{"formula": "Co substituting for Al at the coincidence interface of Al-terminated θ-CuAl2(001) with two sheets of graphene", "case": "lowest-energy site, 1.08 nm² per solute atom, 3:20 surface-cell supercell match, 15° in-plane twist, strain of 3.5% and -0.4% applied to graphene", "xc": "r2SCAN+rVV10", "remark": "an idealized interface, with no sites tried inside the graphene", "r_min(Co–Al) measured from the solute [angstrom]": 2.43, "r_min(Co–Cu) measured from the solute [angstrom]": 2.54, "μ_Hirshfeld(Co solute) [μ_B]": 1.40, "Voronoi polyhedral volume of the Co solute atom [Å^3]": 14.1}